Simulation summary

1. Al5GaP6 (space group P31m): DFT-PBEsol (remark: without LO-TO splitting) ω_max(Γ) 435 cm-1
2. Sb6S4Se2Te3 (space group Cm): rev-vdW-DF2 enthalpy of formation -0.3 eV/atom
3. Ni3Co3Fe (space group P63/m), -3.6% (0001) biaxial strain: PBEsol+DMFT largest local d moment surviving at long times in the paramagnet 2.087 Bohr magnetons, largest instantaneous d-electron local moment 2.493 Bohr magnetons
4. Mn2Pd3Au3 (space group Pmmm): DFT-r2SCAN atomic volume 16 Å³/atom
5. BiPd5 (space group Cmme), uniaxially strained by +2.25% along [100], zero transverse strain: DFT-r2SCAN avg. NN distance r_NN 2.815 Å, shortest bond length from Pd to its first coordination sphere 2.793 Å, largest Pd–ligand distance in the first coordination shell 3.038 Å
6. NiPt2Ti3Si3 (space group P3m1), uniaxially strained by +2% along [11-20], zero transverse strain: LAK computed E_g (direct) 1.421 eV
7. CdMgCa4P2As2 (space group Cm), +1% (001) biaxial strain: PET-MAD-S 1.6 (machine-learned potential) atomic volume 25 Å³/atom
8. AlGa5P4As2 (space group Cm): DFT-PBEsol atomic volume 21 Å³/atom
9. Co3MoSiGe3 (space group P1): DFT-r2SCAN computed band gap 0.0 eV
10. Pt5Au6 (space group Immm): DFT-PBEsol enthalpy of formation 0.1 eV/atom
11. Ga2In2AsSb3 (space group P3m1): EV93 computed band gap 0.0 eV
12. In3PtPd2Ta3 (space group P-62m): DFT-HSE06 electronic DOS in a window of about ±0.2 eV centered on the Fermi energy 0.323 states/eV per atom
13. MgCr4 (space group I4/m): PET-OMat-S (machine-learned potential) (remark: without LO-TO splitting) ω_max(Γ) 368 cm-1
14. Pt2RhFe3 (space group P3m1): PBEsol+DMFT computed band gap 0.0 eV
15. CrBi3Se6S2 (space group C2/m), on the lattice of CrSb3Se6S2: DFT-HSE06 largest atomic spin magnetic moment 2.973 Bohr magnetons
16. Al4Cu2Rh (space group Cmmm): DFT-PBEsol electronic DOS in a window of about ±0.2 eV centered on the Fermi energy 0.248 states/eV per atom, isotropic shear modulus μ (Hill approximation) 85.48 GPa, Hill Young's modulus E_H 212.9 GPa, ν_H 0.245, longitudinal wave speed c_L in a polycrystal 6.694 km s⁻¹, S-wave velocity of the polycrystalline material 3.888 km s⁻¹
17. ZnSiSe (space group P3m1): OFR2 electronic DOS in a window of about ±0.2 eV centered on the Fermi energy 0.311 states/eV per atom, avg. Fermi velocity v_F 8.660 10⁵ m/s
18. ReRb3H6 (space group Fm-3m): SCAN+rVV10 enthalpy of formation -0.1 eV/atom
19. SnHgSeTe (space group I-4m2): DFT-HSE06 computed band gap 0.0 eV
20. N (space group P-1), ε_[010] = -1.5%, uniaxial: GAM (remark: doubtful) directional harmonic mean hole mass ⟨1/m_h*⟩⁻¹ 5.133 m₀
21. AlRh6Zr (space group P4/mmm), +1% (001) biaxial strain: DFT-r2SCAN cell parameter a 5.544 Å, length of lattice vector c 3.803 Å, crystal density 10.45 g cm⁻³, avg. NN distance r_NN 2.694 Å, shortest bond length from Rh to its first coordination sphere 2.660 Å, largest Rh–ligand distance in the first coordination shell 2.884 Å
22. GaCd2CuS4 (space group I-42m): DFT-PBEsol atomic volume 21 Å³/atom
23. V2TaC2 (space group Immm), at the lattice parameters of ZrV2C2: DFT-r2SCAN computed band gap 0.0 eV
24. U2Pt2In (space group P4/mbm): DFT-PBEsol (remark: not the ground state) enthalpy of formation -0.4 eV/atom